We ran HSE06 on cadmium fluorosulfate (CdS₂O₆F₂) [No. 147] and found that its computed lowest direct bandgap is 7.37 eV and its computed band gap in the presence of spin-orbit coupling is 6.56 eV. When ordered Mg₀.₂Zn₀.₈Se [No. 156] is calculated with HSE06, the computed lowest direct bandgap is 2.52 eV, the computed band gap in the presence of spin-orbit coupling is 2.37 eV and the computed smallest direct gap including spin–orbit coupling (SOC) is 2.37 eV. When Zr6PdGe2 [P-62m] is calculated with r²SCAN, the N(EF) is 0.87 per eV per atom. When BiFeIrO6 [P-31c] is calculated with r²SCAN+U, the density of states at the Fermi level with spin-orbit coupling is 0.36 per eV per atom. When CaSn₂Se₃ [No. 164] is calculated with r²SCAN+rVV10, the cell volume per atom is 26.9 Å³ per atom. We ran r²SCAN+U on CuFe(PO₄)₂ [No. 146] and found that its energy above the hull (EAH) is 89 meV/atom and its density ρ is 3.64 g/cc. When chalcopyrite cadmium tin arsenide [No. 122] is calculated with r²SCAN+rVV10, the reflectance dip wavelength is 490 nm and the reflectivity at the bottom of the spectral dip is 33 %. We ran r²SCAN on Bi₆SnO₁₂ [No. 148] and found that its local magnetic moment on Bi is 0.03 μ_B. When Ta3Co20B6 [Fm-3m] is calculated with r²SCAN + SOC, the magnetic polarization J (spin only) is 0.92 T. We ran r²SCAN on Ca₄ScHf₃As₈ [No. 166] and found that its ε1 at 633 nm is 6.2 and its optical dielectric constant (imaginary part, 633 nm) is 14. We ran r²SCAN on Ca₂Rh₅B₂Sb [No. 127] and found that its electric field gradient Vzz at Ca is 3.25 ×10²¹ V/m², its calcium electric field gradient (EFG) asymmetry parameter is 0.79, its Ca quadrupolar coupling constant CQ (absolute value) is 3.21 MHz, its frequency of the uppermost Ca NQR line is 0.641 MHz, its electric field gradient Vzz at B is -0.43 ×10²¹ V/m² and its boron electric field gradient (EFG) asymmetry parameter is 0.77. When LuBiO₄ [No. 88] is calculated with r²SCAN, the computed VBM–CBM gap is 1.15 eV. When NaBBr₃ [No. 14] is calculated with r²SCAN+rVV10, the cell volume per atom is 24.2 Å³ per atom. We ran r²SCAN on ThP₂N₄ [No. 5] and found that its electron density-of-states effective mass is 2.9 m_0, its conduction-band effective DOS at room temperature is 1.2e+20 per cm³, its energy separation between the two lowest conduction bands is 0.20 eV, its hole effective mass mp* is 1.4 m_0, its hole density-of-states effective mass is 2.0 m_0 and its VB effective density of states at room temperature is 7.2e+19 per cm³. We ran r²SCAN+rVV10 on Bi₃Te [No. 25] and found that its ε1 at 633 nm is -31 and its optical dielectric constant (imaginary part, 633 nm) is 11. When Y₂IrGa₈ [No. 123] is calculated with r²SCAN, the Fermi-level DOS projected onto Y 4d orbitals (per eV per Y atom) is 0.40, the Fermi-level DOS projected onto Ir 5d orbitals (per eV per Ir atom) is 0.32, the Fermi-level DOS projected onto Ga 4s orbitals (per eV per Ga atom) is 0.080 and the Fermi-level DOS projected onto Ga 4p orbitals (per eV per Ga atom) is 0.23.